{"compound": "tetragonal potassium acid fluoride", "method": "vdW-DF3-opt2", "lattice parameter along the a axis [angstrom]": 5.626, "c lattice constant [angstrom]": 6.707, "expt.": "a = 5.681, c = 6.824 Å (tetragonal)"}